Calculated properties

Within DFT (r2SCAN), YRhCu2 (I4/mmm) is found to have a closest Cu–Cu contact distance of 2.73 Å and an Y–Rh nearest-neighbor distance of 2.73 Å.
Within r²SCAN+U+rVV10, ordered Cs0.5K0.5MnBr3 (C2/c) is found to have a Mn–Br nearest-neighbor distance of 2.46 Å, a K–Br nearest-neighbor distance of 3.17 Å and a Cs–Br nearest-neighbor distance of 3.62 Å.
Within DFT (r2SCAN), ordered Zr4.5Ti0.5In (P4/mmm) is found to have a Zr–Ti nearest-neighbor distance of 3.12 Å, a closest Zr–Zr contact distance of 3.12 Å and a Zr–In nearest-neighbor distance of 3.15 Å.
Within DFT (r2SCAN), AmZnSbO (P4/nmm) is found to have an Am–O nearest-neighbor distance of 2.34 Å and a Zn–Sb nearest-neighbor distance of 2.71 Å.